Computed values

As measured, ThC (Fm-3m) has a formation enthalpy of -29.6 kcal/mol (single crystal, 298 K). Calculations on rocksalt ThC with DFT (PBEsol) yield a formation energy from the elements of -0.26 eV per atom.